First-principles data

[DFT-HSE06] ordered CdS₀.₂₅Se₀.₇₅ in Amm2, neutral Cd-site vacancy (V_Cd) (next to 4 Se), 32-atom cell: net spin moment of the cell = 2 μB
[SevenNet-l3i5 (machine-learned potential)] SrNiGe₂ (strontium nickel germanide) in Cmcm: volume = 20 Å³ per atom